{"formula": "InTiN2", "sg": "#166", "case": "gap: HSE06", "xc": "Meep, on PBEsol", "mask-induced best-focus difference between two pitches [nm]": 5.8, "photomask dense-line image contrast [%]": 94.4}
{"formula": "Ta2PdAl3", "sg": "#194", "case": "gap: HSE06", "xc": "Meep, on PBEsol", "mask-induced best-focus difference between two pitches [nm]": 6.6, "photomask dense-line image contrast [%]": 93.4}